Computed values

- a-Nb₂O₅, one Kr atom, at one cell's bottleneck, centred 1.54 Å from the nearest atom of the undisturbed glass, closest contact Kr to O 2.62 Å, at the transition state: r²SCAN+rVV10 (remark: a learned potential made the glass; bonds of the glass change; the gas only turns or shifts at the saddle) guest harm. vib. freq. (highest, glass fixed) 190 cm-1, 2nd highest guest harmonic frequency in the frozen-host approximation 120 cm-1
- amorphous Y2Si2O7, one Kr atom, at one cell's bottleneck, in a ring of 2 Y, 5 Si and 7 O atoms, centred 1.41 Å from the nearest atom of the undisturbed glass, closest contact Kr to O 2.57 Å, at the transition state: r²SCAN+rVV10 (remark: a learned potential made the glass; bonds of the glass change; a lower path may be missing) guest harm. vib. freq. (highest, glass fixed) 200 cm-1, 2nd highest guest harmonic frequency in the frozen-host approximation 100 cm-1
- a-GeSe₂, one Ne atom, at one cell's bottleneck, centred 2.06 Å from the nearest atom of the undisturbed glass, closest contact Ne to Se 2.75 Å, at the transition state: r²SCAN+rVV10 (remark: a learned potential made the glass; the top is approximate, as no saddle converged) guest harm. vib. freq. (highest, glass fixed) 200 cm-1, 2nd highest guest harmonic frequency in the frozen-host approximation 110 cm-1
- a-ZrSiO₄, one Ar atom, at one cell's lowest site, centred 2.78 Å from the nearest atom of the undisturbed glass, closest contact Ar to O 2.94 Å, at rest: r²SCAN+rVV10 (remark: a learned potential made the glass) guest harm. vib. freq. (highest, glass fixed) 130 cm-1, 2nd highest guest harmonic frequency in the frozen-host approximation 100 cm-1, 3rd highest harmonic frequency of the guest (host atoms fixed) 70 cm-1
- a-SnO₂, one N2 molecule, at one cell's bottleneck, in a ring of 5 Sn and 5 O atoms, centred 1.64 Å from the nearest atom of the undisturbed glass, closest contact N to O 2.26 Å, at the transition state: r²SCAN+rVV10 (remark: a learned potential made the glass; bonds of the glass change; for the intact gas, which may also react with the glass) guest harm. vib. freq. (highest, glass fixed) 2360 cm-1, 2nd highest guest harmonic frequency in the frozen-host approximation 360 cm-1, 3rd highest harmonic frequency of the guest (host atoms fixed) 300 cm-1, 4th largest harmonic wavenumber of the guest species with the host immobilized 280 cm-1, 5th largest harmonic wavenumber of the guest species with the host immobilized 200 cm-1
- amorphous LaAlO3, one Ne atom, at one cell's bottleneck, in a ring of 2 Al, 2 La and 4 O atoms, centred 1.15 Å from the nearest atom of the undisturbed glass, closest contact Ne to O 2.33 Å, at the transition state: r²SCAN+rVV10 (remark: a learned potential made the glass; bonds of the glass change; the top is approximate, as no saddle converged) guest harm. vib. freq. (highest, glass fixed) 370 cm-1, 2nd highest guest harmonic frequency in the frozen-host approximation 260 cm-1
- amorphous GeS2, one CO2 molecule, at one cell's lowest site, centred 2.73 Å from the nearest atom of the undisturbed glass, closest contact O to S 2.97 Å, at rest: r²SCAN+rVV10 (remark: a learned potential made the glass) 7th largest harmonic wavenumber of the guest species with the host immobilized 110 cm-1, 8th largest harmonic wavenumber of the guest species with the host immobilized 90 cm-1, 9th largest harmonic wavenumber of the guest species with the host immobilized 80 cm-1
- amorphous As2Se3, one CH4 molecule, at one cell's lowest site, centred 3.05 Å from the nearest atom of the undisturbed glass, closest contact H to As 2.98 Å, at rest: r²SCAN+rVV10 (remark: a learned potential made the glass) 13th largest harmonic wavenumber of the guest species with the host immobilized 130 cm-1, 14th largest harmonic wavenumber of the guest species with the host immobilized 110 cm-1
- a-La₂Si₂O₇, one triplet O2 molecule, at one cell's bottleneck, centred 1.75 Å from the nearest atom of the undisturbed glass, closest contact O to O 2.45 Å, at the transition state: r²SCAN+rVV10 (remark: a learned potential made the glass; bonds of the glass change; the search can miss sites where the gas takes an electron or reacts; the barrier is only a lower bound for its path; a lower path may be missing) guest harm. vib. freq. (highest, glass fixed) 1470 cm-1, 2nd highest guest harmonic frequency in the frozen-host approximation 300 cm-1, 3rd highest harmonic frequency of the guest (host atoms fixed) 250 cm-1, 4th largest harmonic wavenumber of the guest species with the host immobilized 160 cm-1, 5th largest harmonic wavenumber of the guest species with the host immobilized 120 cm-1
- a-MgAl₂O₄, one N2 molecule, at one cell's lowest site, centred 2.28 Å from the nearest atom of the undisturbed glass, closest contact N to Mg 2.10 Å, at rest: r²SCAN+rVV10 (remark: a learned potential made the glass; bonds of the glass change) guest harm. vib. freq. (highest, glass fixed) 2490 cm-1, 2nd highest guest harmonic frequency in the frozen-host approximation 320 cm-1, 3rd highest harmonic frequency of the guest (host atoms fixed) 260 cm-1, 4th largest harmonic wavenumber of the guest species with the host immobilized 240 cm-1, 5th largest harmonic wavenumber of the guest species with the host immobilized 140 cm-1, 6th largest harmonic wavenumber of the guest species with the host immobilized 130 cm-1
- amorphous Sc2O3, one Ar atom, at one cell's bottleneck, in a ring of 4 Sc and 4 O atoms, centred 1.98 Å from the nearest atom of the undisturbed glass, closest contact Ar to O 2.38 Å, at the transition state: r²SCAN+rVV10 (remark: a learned potential made the glass; bonds of the glass change; a lower path may be missing) guest harm. vib. freq. (highest, glass fixed) 360 cm-1, 2nd highest guest harmonic frequency in the frozen-host approximation 260 cm-1
- OSG network (SiCOH) of composition Si₂₇C₁₈O₄₅H₅₄ with 1.5 silicon atoms per CH3 group, one H2O molecule, at one cell's bottleneck, in a ring of 12 Si and 12 O atoms, centred 2.22 Å from the nearest atom of the undisturbed glass, closest contact H to H 1.95 Å, at the transition state: r²SCAN+rVV10 (remark: the glass is a bond-switching model; a lower path may be missing) 7th largest harmonic wavenumber of the guest species with the host immobilized 190 cm-1, 8th largest harmonic wavenumber of the guest species with the host immobilized 120 cm-1
- amorphous SiOₓ with x = 1.75 (modelled as Si40O70), one N2 molecule, at one cell's bottleneck, in a ring of 7 Si and 6 O atoms, centred 2.13 Å from the nearest atom of the undisturbed glass, closest contact N to O 2.56 Å, at the transition state: r²SCAN+rVV10 (remark: the glass is a bond-switching model) guest harm. vib. freq. (highest, glass fixed) 2480 cm-1, 2nd highest guest harmonic frequency in the frozen-host approximation 290 cm-1, 3rd highest harmonic frequency of the guest (host atoms fixed) 240 cm-1, 4th largest harmonic wavenumber of the guest species with the host immobilized 220 cm-1, 5th largest harmonic wavenumber of the guest species with the host immobilized 210 cm-1
- a-Ga₂O₃, one Ar atom, at one cell's lowest site, centred 1.28 Å from the nearest atom of the undisturbed glass, closest contact Ar to O 2.69 Å, at rest: r²SCAN+rVV10 (remark: a learned potential made the glass; bonds of the glass change) guest harm. vib. freq. (highest, glass fixed) 210 cm-1, 2nd highest guest harmonic frequency in the frozen-host approximation 120 cm-1, 3rd highest harmonic frequency of the guest (host atoms fixed) 90 cm-1
- BSG (Si₃₀B₈O₇₂, B:Si = 4:15), one CO2 molecule, at one cell's bottleneck, in a ring of 7 Si, 3 B and 10 O atoms, centred 2.44 Å from the nearest atom of the undisturbed glass, closest contact C to O 2.69 Å, at the transition state: r²SCAN+rVV10 (remark: the glass is a bond-switching model) guest harm. vib. freq. (highest, glass fixed) 2410 cm-1, 2nd highest guest harmonic frequency in the frozen-host approximation 1350 cm-1, 3rd highest harmonic frequency of the guest (host atoms fixed) 640 cm-1, 4th largest harmonic wavenumber of the guest species with the host immobilized 630 cm-1, 5th largest harmonic wavenumber of the guest species with the host immobilized 230 cm-1, 6th largest harmonic wavenumber of the guest species with the host immobilized 140 cm-1